| Formula | Theory | Remark | Inverse areal capacitance of the interface with ions held fixed [m²/F] | EOT adder in the frozen-ion approximation [Å] |
|---|---|---|---|---|
| Im-3m Ta(100) with a Fm-3m MgO(100) overlayer | r2SCAN+rVV10 | an idealized interface; this method failed its lab check | -0.5 | -0.2 |
| P4<sub>2</sub>/mnm IrO<sub>2</sub>(100) with a P-3m1 Ca(OH)<sub>2</sub>(0001) overlayer | r2SCAN+rVV10 | an idealized interface; this method failed its lab check | -2.1 | -0.7 |
| Fm-3m Ir(111) with a P4<sub>2</sub>/mnm TiO<sub>2</sub>(101) overlayer | r2SCAN+rVV10 | an idealized interface; this method failed its lab check | -1.0 | -0.3 |
| 1L WS<sub>2</sub> with a C2/c Ta<sub>2</sub>O<sub>5</sub>(100) overlayer | r2SCAN+rVV10 | an idealized interface; this method failed its lab check | 9.1 | 3.2 |
| 1L WSe<sub>2</sub> with a Fm-3m CaF<sub>2</sub>(111) overlayer | r2SCAN+rVV10 | an idealized interface; this method failed its lab check | 11.4 | 4.0 |
| Im-3m Fe(110) with a P-1 HfZrO<sub>4</sub>(001) overlayer | r2SCAN+rVV10 | an idealized interface; this method failed its lab check | -1.0 | -0.4 |
| Im-3m W(100) with a Pca2<sub>1</sub> HfO<sub>2</sub>(100) overlayer | r2SCAN+rVV10 | an idealized interface; this method failed its lab check | -1.3 | -0.4 |
| Fm-3m ZrO2(111), distorted by relaxation, on graphene | r2SCAN+rVV10 | an idealized interface; this method failed its lab check | 12.1 | 4.2 |
| Im-3m W(110) with a Pmc2<sub>1</sub> ScAlN<sub>2</sub>(110) overlayer | r2SCAN+rVV10 | an idealized interface; this method failed its lab check | -1.6 | -0.6 |
| Pca21 ZrO2(100) on Pnma NiSi(001) | r2SCAN+rVV10 | carriers leaked into the film; an idealized interface; this method failed its lab check | -0.2 | -0.1 |
| Fm-3m Al(100) with a P4/nmm LaOF(001) overlayer | r2SCAN+rVV10 | an idealized interface; this method failed its lab check | -0.8 | -0.3 |
| I4/mmm WSi<sub>2</sub>(001) with a Pbca HfO<sub>2</sub>(010) overlayer | r2SCAN+rVV10 | an idealized interface; this method failed its lab check | -0.8 | -0.3 |
| P6<sub>3</sub>mc MoN(10-10) with a Pnma SrZrO<sub>3</sub>(010) overlayer | r2SCAN+rVV10 | an idealized interface; this method failed its lab check | -0.5 | -0.2 |
| P6<sub>3</sub>/mmc Co(10-11) with a Cmc2<sub>1</sub> Si<sub>2</sub>N<sub>2</sub>O(010) overlayer | r2SCAN+rVV10 | an idealized interface; this method failed its lab check | -2.5 | -0.9 |
| Pm-3m FeCo(110) with a P4<sub>1</sub>2<sub>1</sub>2 SiO<sub>2</sub>(100) overlayer | r2SCAN+rVV10 | an idealized interface; this method failed its lab check | -1.6 | -0.6 |
| Ia-3 Y2O3(110) on Im-3m Mo(110) | r2SCAN+rVV10 | an idealized interface; this method failed its lab check | -0.1 | 0.0 |
| Fm-3m Cu(110) with a Pnma LaYO<sub>3</sub>(001) overlayer | r2SCAN+rVV10 | an idealized interface; this method failed its lab check | -0.4 | -0.2 |
| Pm-3m RuAl(110) with a Pca2<sub>1</sub> ZrO<sub>2</sub>(110) overlayer | r2SCAN+rVV10 | an idealized interface; this method failed its lab check | -0.6 | -0.2 |
| 1L MoS<sub>2</sub> with a P3<sub>2</sub>21 SiO<sub>2</sub>(10-10) overlayer | r2SCAN+rVV10 | an idealized interface; this method failed its lab check | 5.2 | 1.8 |
| I4/mmm WSi<sub>2</sub>(001) with a Pm-3m LaAlO<sub>3</sub>(110) overlayer, which rearranged | r2SCAN+rVV10 | an idealized interface; this method failed its lab check | 0.5 | 0.2 |
| Pnma YScO3(110) on P63mc MoN(11-20) | r2SCAN+rVV10 | an idealized interface; this method failed its lab check | -0.6 | -0.2 |
| Fm-3m Au(110) with a P4<sub>2</sub>/nmc HfO<sub>2</sub>(100) (distorted by relaxation) overlayer | r2SCAN+rVV10 | an idealized interface; this method failed its lab check | 2.5 | 0.9 |
| 1L MoS<sub>2</sub> with a Fm-3m HfO<sub>2</sub>(111) overlayer | r2SCAN+rVV10 | an idealized interface; this method failed its lab check | 11.1 | 3.8 |
| Fd-3m La2Hf2O7(110) on Im-3m Mo(110) | r2SCAN+rVV10 | an idealized interface; this method failed its lab check | 2.1 | 0.7 |
| graphene with a Fm-3m BaF<sub>2</sub>(111) overlayer | r2SCAN+rVV10 | an idealized interface; this method failed its lab check | 7.8 | 2.7 |